Calculated properties

formula, symmetry, case, method, remark, result
PbSrF6, No. 225, -, PET-MAD-S 1.6 (machine-learned potential), -, GH 15.73 GPa; Young's modulus (Voigt–Reuss–Hill average) 42.61 GPa; c11 127.7 GPa; c12 9.46 GPa; c44 3.54 GPa; isotropic Poisson ratio (VRH) 0.355
In5P2As2Sb, No. 8, under uniaxial strain of -0.8% in the [100] direction, optPBE-vdW, -, E_strained − E_unstrained 0.459 meV/atom; uniaxial stress σ (positive in tension) -0.612 GPa
Ni3LaSi, No. 99, -, r²SCAN, -, electronic density of states near the Fermi level (within about 0.2 eV) 0.786 states/eV per atom; Drude plasma energy ħω_p averaged over directions 3.564 eV; ωp (basal plane) 3.528 eV; intraband plasma energy for polarisation parallel to the c axis 3.637 eV; direction-averaged resistivity scaling figure of merit (ρ0λ) 13.03 10⁻¹⁶ Ω m²; basal-plane ρλ 12.45 10⁻¹⁶ Ω m²
Zn2Ge2PAs3, No. 5, -, GGA-PBEsol, -, mh* (harmonic average over directions) 0.085 m_e; GH 42.74 GPa; Young's modulus (Voigt–Reuss–Hill average) 107.0 GPa; isotropic Poisson ratio (VRH) 0.252; longitudinal wave speed cL in a polycrystal 5.029 km s⁻¹; polycrystalline transverse sound velocity 2.895 km s⁻¹
HfTaCoNi, Amm2, -, GGA-PBEsol, -, bulk modulus B 203 GPa
Ag3SO4F, P-43m, -, SevenNet-0 (machine-learned potential), -, longitudinal wave speed cL in a polycrystal 3.196 km s⁻¹; polycrystalline transverse sound velocity 0.641 km s⁻¹; Debye temperature from elastic constants 89.14 K
AuAg3Ca4P4, No. 44, -, GGA-PBEsol, -, V/N 20 Å³/atom
Rb2SiH6, Fm-3m, -, B3LYP, -, calculated band gap Eg 3.8 eV
Hg2CdS3, No. 44, -, r²SCAN, -, mh* (harmonic average over directions) 0.124 m_e
PbHf3, No. 221, -, GGA-PBEsol, -, electronic density of states near the Fermi level (within about 0.2 eV) 1.008 states/eV per atom; Fermi-surface average of vF 3.261 10⁵ m/s
KAgCdSe2, P2/c, -, GGA-PBEsol, -, mh* (harmonic average over directions) 0.770 m_e; GH 6.49 GPa; Young's modulus (Voigt–Reuss–Hill average) 17.49 GPa; isotropic Poisson ratio (VRH) 0.348; longitudinal wave speed cL in a polycrystal 2.371 km s⁻¹; polycrystalline transverse sound velocity 1.145 km s⁻¹
La2Sc, Cmcm, -, GGA-PBEsol, -, electronic density of states near the Fermi level (within about 0.4 eV) 1.700 states/eV per atom; Drude plasma energy ħω_p averaged over directions 3.404 eV; direction-averaged resistivity scaling figure of merit (ρ0λ) 11.97 10⁻¹⁶ Ω m²
ZnAg2Br4, No. 82, -, SevenNet-0 (machine-learned potential), -, V/N 32 Å³/atom
CuAl2-type In2Ag, -, -, r²SCAN, without LO-TO splitting, maximum zone-center phonon frequency (no LO-TO splitting) 162 cm-1
Ga2TeSH2, No. 1, -, GLLB-SC, -, electron effective mass 0.35 m_e
Mn6SiGe2, No. 189, -, MACE-MPA-0 (machine-learned potential), doubtful: it relaxed to a cell whose proportions differ from the given one's by over 8%, V/N 13 Å³/atom
ScPd5Si, P4/mmm, -, GGA-PBEsol, without LO-TO splitting, maximum zone-center phonon frequency (no LO-TO splitting) 357 cm-1
Ag2Na2Cl3Br, No. 123, -, PET-MAD-S 1.6 (machine-learned potential), -, GH 12.75 GPa; Young's modulus (Voigt–Reuss–Hill average) 34.34 GPa; highest Gamma-point phonon wavenumber of the calculated cell 207.2 cm-1; alloy formation enthalpy from the Pm-3m parent compounds Na4Cl3Br and Ag4Cl3Br -3.832 meV/atom; isotropic Poisson ratio (VRH) 0.346; longitudinal wave speed cL in a polycrystal 3.640 km s⁻¹
Sr3BiBr3, Pm-3m, -, r²SCAN, doubtful: two programs disagree under PBEsol, direction-averaged lattice contribution to the thermal conductivity at 300 K 1.592 W m⁻¹ K⁻¹; mean κ_lat of the monoisotopic crystal at T = 300 K 1.598 W m⁻¹ K⁻¹
Al3Cu3Ir2, No. 189, -, SevenNet-l3i5 (machine-learned potential), -, V/N 14 Å³/atom
InScPbCa, No. 216, -, HSE, without LO-TO splitting, maximum zone-center phonon frequency (no LO-TO splitting) 176 cm-1
Ni8B3C, No. 89, -, r²SCAN, -, bulk modulus B 275 GPa
MoB3, No. 12, -, GGA-PBEsol, -, formation energy per atom -0.3 eV/atom
GaW2C, No. 160, "(0001)-plane biaxial strain: +2.4%, cell clamped out of plane", HSE, -, calculated band gap Eg 0.0 eV
Al2GaB2As5, No. 160, -, LDA, doubtful: the gap is so narrow that the bands may be inverted, mh* (harmonic average over directions) 0.199 m_e
In4Sb3As, No. 156, -, GGA-PBEsol, without LO-TO splitting, maximum zone-center phonon frequency (no LO-TO splitting) 203 cm-1
Mo7Nb, No. 229, -, MACE-MPA-0 (machine-learned potential), -, formation energy per atom 0.0 eV/atom
NiLiCsF6, No. 149, -, GGA-PBEsol, -, c33 52.94 GPa; c44 12.08 GPa; isotropic Poisson ratio (VRH) 0.305; longitudinal wave speed cL in a polycrystal 3.468 km s⁻¹; polycrystalline transverse sound velocity 1.835 km s⁻¹; Debye temperature from elastic constants 241.3 K
Mo2WZrSi8, No. 123, -, HSE, -, V/N 14 Å³/atom
MgCd4S4Se, No. 160, -, PET-OMAD-S (machine-learned potential), -, V/N 25 Å³/atom
ZnAu2Al3, No. 123, -, PET-OMAD-S (machine-learned potential), -, formation energy per atom -0.2 eV/atom
AgIn3Au2, No. 160, -, HISS, -, electronic density of states near the Fermi level (within about 0.2 eV) 0.270 states/eV per atom